First-principles data

Formula & System & Functional & Remark & Result \\
\hline
gas-phase reaction ReCp(vtms)(CO)2 → ReCp(vtms)(CO) + CO & vtms: vinyltrimethylsilane & PBE0-D3(BJ) & not checked against measurements & bond-breaking enthalpy at 298 K 232.6 kJ/mol; entropy of reaction at 298 K and 1 bar 140 J/(mol K) \\
gas-phase reaction TeMe(NHMe) → TeMe + NHMe & - & ωB97M(2)//PBE0-D3(BJ) & not checked against measurements; spin-orbit coupling is treated only roughly & bond-breaking enthalpy at 298 K 199.7 kJ/mol \\